Compound  Symmetry  Case  Method  Remark  Formation energy [eV]
Pd4Ni  R-3m  neutral Ni vacancy, 35-atom cell, Pd-rich  r2SCAN+rVV10  doubtful: it includes the strain energy of another functional's geometry  1.41
LaSiZn  P63/mmc  neutral interstitial zinc, pure-element reservoirs, 24-atom supercell  LDA  doubtful: it includes the strain energy of another functional's geometry  0.82
Ca5Cu2In  Fmmm  neutral missing calcium atom (9-fold site), pure-element reservoirs, 32-atom supercell  PET-OMat-S (machine-learned potential)  -  1.50
langasite-type Mn3O14P2Pb3Te  -  neutral missing lead atom, pure-element reservoirs, 46-atom supercell  r²SCAN  not the ground state  2.54
In6O12Re  R-3  neutral missing oxygen atom (3-fold site), pure-element reservoirs, 38-atom supercell  r²SCAN  doubtful  3.60
Ge2LaNi2Zr  P-3m1  neutral missing nickel atom, pure-element reservoirs, 24-atom supercell  HSE06  doubtful: it includes the strain energy of another functional's geometry  1.35
Al2FeMgRh4  P4/mmm  neutral magnesium-on-aluminum antisite (site 2 of 2), pure-element reservoirs, 32-atom supercell  PBEsol  -  1.44
CdS4Se2Zn5  Pm  neutral sulfur-on-selenium antisite (site 1 of 2), pure-element reservoirs, 24-atom supercell  LAK  doubtful: it includes the strain energy of another functional's geometry  -0.44
Ga2MgRh2Zn  P-3m1  neutral zinc-on-magnesium antisite, pure-element reservoirs, 36-atom supercell  r²SCAN  -  0.70
InO2Ti4Zn  P-6m2  neutral zinc-on-titanium antisite (site 2 of 2), pure-element reservoirs, 32-atom supercell  PBEsol  -  1.19
Al2AsIn2P3  Fmm2  neutral aluminum-on-indium antisite, pure-element reservoirs, 32-atom supercell  r2SCAN+SOC  doubtful: it includes the strain energy of another functional's geometry  -0.64
SSeTe2Zn4  I-4  neutral sulfur-on-selenium antisite, pure-element reservoirs, 32-atom supercell  PET-MAD-S 1.6 (machine-learned potential)  -  -0.18
Ag5Al  P4/mmm  neutral Al vacancy, 24-atom cell, Ag-rich  AM05  doubtful: it includes the strain energy of another functional's geometry  0.96
CsGaH4  Pnma  neutral Ga vacancy, 48-atom cell, from the pure elements  r2SCAN+D4  doubtful: it includes the strain energy of another functional's geometry  2.18
Si2Sn  P2/m  neutral silicon-on-tin antisite (next to 2 Si and 2 Sn), 24-atom host supercell, Sn-rich regime  MS-PBEl  doubtful: it includes the strain energy of another functional's geometry  -0.54
AgHS  C2/m  neutral interstitial hydrogen, pure-element reservoirs, 24-atom supercell  LDA  doubtful: it includes the strain energy of another functional's geometry  1.00
AlBa2O6Ru  Fm-3m  neutral missing barium atom, pure-element reservoirs, 30-atom supercell  r²SCAN  not the ground state; doubtful: two programs disagree under PBEsol  8.71
Zr2Cu2GeSiP2  P-4m2  neutral P-on-Ge antisite, 32-atom cell, from the pure elements  PBEsol  doubtful  -0.43
Y2PdAg  P4/mmm  neutral Pd-on-Y antisite, 32-atom cell, from the pure elements  HSE06  doubtful: it includes the strain energy of another functional's geometry  -0.01
FeIrRhV  I-4m2  neutral missing iridium atom, pure-element reservoirs, 32-atom supercell  PET-OMat-S (machine-learned potential)  -  2.61
Mo2S8TaV  P-6m2  neutral missing sulfur atom (site 1 of 4), pure-element reservoirs, 36-atom supercell  HSE06+D3(BJ)  doubtful: it includes the strain energy of another functional's geometry  3.67
Cu11Sb3  Pm  neutral copper-on-antimony antisite (site 1 of 3), 28-atom host supercell, Cu-rich regime  r²SCAN  -  0.35
Au4Cu3Ni  Pmmm  neutral copper-on-nickel antisite, pure-element reservoirs, 32-atom supercell  r²SCAN  -  -0.39
Se6TeZn7  Imm2  neutral copper in an interstitial position, pure-element reservoirs, 28-atom supercell  rev-vdW-DF2  doubtful: it includes the strain energy of another functional's geometry  2.37